Within rev-vdW-DF2, S₃SeSn₂ (space group P3m1) (keeping the Zr₂S₃Se lattice) is found to have a mean nearest-neighbour (NN) spacing of 2.610 angstrom and an average Sn-site bond length (6 nearest neighbors) of 2.618 angstrom.
Within PBEsol, O₄SiSn (space group Cmmm) (applied [100]–[010] shear of +4.5%) is found to have a mean nearest-neighbour (NN) spacing of 1.840 angstrom, a shortest center-to-vertex distance in the Sn coordination polyhedron of 2.020 angstrom and a longest Sn–neighbour distance in the first coordination sphere of 2.082 angstrom.
Ta2NbWO8 (space group C2/m) (+2.4% biaxial strain in the (001) plane, other dimensions held) was studied in PBE, where its mean nearest-neighbour (NN) spacing equals 2.056 angstrom, its shortest center-to-vertex distance in the Nb coordination polyhedron equals 2.080 angstrom and its longest Nb–neighbour distance in the first coordination sphere equals 2.135 angstrom.
A freestanding sheet of Mo₂Nb₂S₅Se₃ was studied in PBE, where its mean nearest-neighbour (NN) spacing equals 2.462 angstrom, its separation of the outermost nuclei along the surface normal equals 3.471 angstrom, its cell parameter a equals 3.328 angstrom, its cell length b equals 11.51 angstrom and its average Nb-site bond length (6 nearest neighbors) equals 2.516 angstrom.
Pd3Bi2AlBr2 (space group I-4m2) (on the lattice of Pd3Bi2AlI2) was studied in PBE+D3(BJ), where its mean nearest-neighbour (NN) spacing equals 2.797 angstrom and its average Br-site bond length (2 nearest neighbors) equals 2.941 angstrom.
A freestanding sheet of SSeZr was studied in PBEsol, where its mean nearest-neighbour (NN) spacing equals 2.590 angstrom, its separation of the outermost nuclei along the surface normal equals 3.027 angstrom, its cell parameter a equals 3.685 angstrom and its average Zr-site bond length (6 nearest neighbors) equals 2.613 angstrom.
Within PBEsol, Co₂GeSi (space group P2₁/m) (keeping the Pd₂GeSi lattice) is found to have a mean nearest-neighbour (NN) spacing of 2.410 angstrom and an average Co-site bond length (10 nearest neighbors) of 2.703 angstrom.
Within r²SCAN, C₃Nb₂Ta (space group Immm) (uniaxial ε_[001] = -2.25%, ε_⊥ = 0) is found to have a mean nearest-neighbour (NN) spacing of 2.209 angstrom, a shortest center-to-vertex distance in the Ta coordination polyhedron of 2.199 angstrom and a longest Ta–neighbour distance in the first coordination sphere of 2.239 angstrom.
Within PBE, GaSbSrZr (space group Amm2) (uniaxial ε_[100] = +2%, ε_⊥ = 0) is found to have a mean nearest-neighbour (NN) spacing of 2.942 angstrom, a shortest center-to-vertex distance in the Zr coordination polyhedron of 2.949 angstrom and a longest Zr–neighbour distance in the first coordination sphere of 2.972 angstrom.
BaWSb2 (space group I4/mmm) (on the lattice of BaCrSb2) was studied in PBEsol, where its mean nearest-neighbour (NN) spacing equals 3.014 angstrom and its average W-site bond length (8 nearest neighbors) equals 2.913 angstrom.
C₂Cr₄GaIn (space group P6̄m2) (keeping the Cr₄GaAlC₂ lattice) was studied in PBEsol, where its mean nearest-neighbour (NN) spacing equals 2.108 angstrom and its average In-site bond length (12 nearest neighbors) equals 2.786 angstrom.
Within PBEsol, rhombohedral BiFeO₃ (+2.4% biaxial strain in (0001), no Poisson relaxation) is found to have a mean nearest-neighbour (NN) spacing of 2.022 angstrom, a shortest center-to-vertex distance in the O coordination polyhedron of 1.955 angstrom and a longest O–neighbour distance in the first coordination sphere of 2.516 angstrom.